{"compound": "ordered CuIn0.5Al0.5O2", "space_group": "Pnnm", "system": "neutral In on the Al site, calculated in a cell of 32 atoms", "method": "r²SCAN", "computed widest gap near the Fermi level [eV]": 1.157, "computed gap between filled and empty levels [eV]": 1.157}